Simulation summary

When CsK2YNb2O8 [P-3m1] is calculated with SevenNet-l3i5 (machine-learned potential) (remark: doubtful: the cell and its end members may not have kept one structure), the alloy formation enthalpy from the P-3m1 parent compounds K3YNb2O8 and Cs3YNb2O8 is -14.46 meV atom⁻¹.